DFT results

Compound, Space group, Case, Theory, Remark, Result
trigonal PdNi6Cu2Sn3, #164, "(0001)-plane biaxial strain: -4.5%, cell clamped out of plane", PET-OMat-S (machine-learned potential), -, strain energy per atom 73.28 meV/atom; average in-plane stress (tensile positive) -21.74 GPa
tetragonal ordered CdS0.5Se0.5, #115, -, DFT-PBE, -, single-crystal elastic constant C33 61.53 GPa; single-crystal elastic constant C44 22.93 GPa; Poisson's ratio from the Hill-averaged bulk and shear moduli 0.353; polycrystalline longitudinal sound velocity 3.760 km/s; S-wave velocity of the polycrystalline material 1.790 km/s; Debye temperature (elastic) 197.6 K
trigonal SnCd2Se2Te, #164, -, RPBE, -, DOS near E_F (about ±0.2 eV) 0.120 states/eV per atom
hexagonal Nb3AlC2, #194, -, DFT-r2SCAN, -, cell volume per atom 13.4 Å³ per atom
trigonal ordered WReS0.5Se3.5, #156, -, rev-vdW-DF2, -, cell volume per atom 20.0 Å³ per atom
tetragonal ordered AlP0.25Sb0.25As0.5, #82, -, GLLB-SC, -, calculated smallest direct gap 2.032 eV
tetragonal ZrWO5, #107, -, DFT-PBEsol, -, cell volume per atom 19.5 Å³ per atom
hexagonal AlP, #194, -, rVV10, -, single-crystal elastic constant C11 160.6 GPa; single-crystal elastic constant C12 112.1 GPa; single-crystal elastic constant C13 1.79 GPa; single-crystal elastic constant C33 16.94 GPa; single-crystal elastic constant C44 0.09 GPa
L11 PtCu, #166, -, PET-MAD-S 1.6 (machine-learned potential), -, relative energy vs. the P3m1 polymorph -77.29 meV/atom
monoclinic Ga2Al2SiO8, #8, -, mBJ, -, reciprocal of the direction-averaged inverse hole effective mass 4.195 m₀
Pb3HfTi2O9, P4/mmm, -, PBE+U, without LO-TO splitting, ω_max(Γ) 714 cm⁻¹
cubic ordered CaZr0.5Ti0.5O3, #225, -, vdW-DF, -, cell volume per atom 13.2 Å³ per atom
tiemannite (HgSe), -, "(001)-plane biaxial strain: +1.5%, cell clamped out of plane", DFT (LDA), -, strain energy per atom 4.407 meV/atom; average in-plane stress (tensile positive) 1.661 GPa
trigonal Cu2ScGaO4, #164, -, DFT-HSE06, -, calculated band gap E_g 2.35 eV
epsilon-FeSi, -, biaxially strained by +2% in the (111) plane, DFT-PBEsol, -, cell volume per atom 11.1 Å³ per atom
orthorhombic ordered InTe0.75S0.25, #65, "(001)-plane biaxial strain: +1.6%, cell clamped out of plane", DFT-PBE, -, strain energy per atom 2.772 meV/atom; average in-plane stress (tensile positive) 0.853 GPa